tetragonal S1 Se3 Zn4 [I-42m, No. 121], +1% uniaxial deformation along [001] by r²SCAN+rVV10+SOC => energy relative to the unstrained cell 0.356 meV/atom, uniaxial stress, positive in tension 0.533 GPa
orthorhombic B2 Ga1 N4 Sc1 [Cmmm, No. 65] by LDA => energy of formation -0.02 eV/atom
tetragonal Co2 Ga1 Sc3 [P4/mmm, No. 123], -1.2% uniaxial deformation along [001] by LDA => net moment 0.09 μB/atom
tetragonal Au1 Co2 Cu1 [P4/mmm, No. 123] by GGA-PBEsol => energy of formation 0.21 eV/atom
Li2ZnSnS4 [I-42m] by GGA-PBEsol => elastic constant C33 57.32 GPa, elastic constant C44 21.18 GPa, Poisson's ratio (Hill average) 0.319, longitudinal speed of sound in a polycrystal 4.632 km/s, transverse speed of sound in a polycrystal 2.388 km/s, elastic Debye temperature 289.7 K
tetragonal Ca3 O7 Sc2 [I4/mmm, No. 139] by GGA-PBEsol => volume 13.3 Å³/atom
tetragonal As2 Cd1 [I4_122, No. 98], -1% isotropic strain within the (001) plane by PET-MAD-S 1.6 (machine-learned potential) => mean lattice thermal conductivity at 300 K 3.373 W/(m K), lattice thermal conductivity across the c axis at 300 K 2.635 W/(m K), lattice thermal conductivity along the c axis at 300 K 4.849 W/(m K), mean lattice thermal conductivity at 300 K with a single isotope of each element 3.395 W/(m K)
monoclinic Au2 Cs2 K1 P2 Rb1 [Pm, No. 6] by r²SCAN => volume 32.6 Å³/atom